rhombohedral lithium bismuth oxide (LiBiO3) (space group R-3c) by GGA-PBEsol => electron effective mass 0.52 m0
monoclinic Ti2N2O (space group Cc) by GGA-PBE => electron effective mass 1.36 m0
trigonal gallium aluminum arsenide (Ga2AlAs3) (space group P3m1), biaxially strained by -2.25% in the (0001) plane by LDA (VWN) => electron effective mass 0.05 m0
monoclinic CsLuC2O6 (space group C2/c), +2% uniaxial deformation along [100], cell otherwise fixed by r2SCAN meta-GGA => electron effective mass 1.06 m0
hexagonal CuY3S3TeSe (space group P-6) by GGA-PBEsol => electron effective mass 0.96 m0
4H-SiC (space group P63mc), biaxially strained by -1% in the (0001) plane by GFN1-xTB (tight binding) => electron effective mass 0.53 m0; vs experiment: unstrained SiC (4H, P63mc): electron mass 0.36 m_e (conductivity)
trigonal Cd5BeS3Se3 (space group P3m1) by PBE+rVV10L => electron effective mass 0.11 m0
monoclinic ZnN4H8Br2 (space group C2/m), biaxially strained by +2% in the (001) plane by r2SCAN meta-GGA => electron effective mass 0.59 m0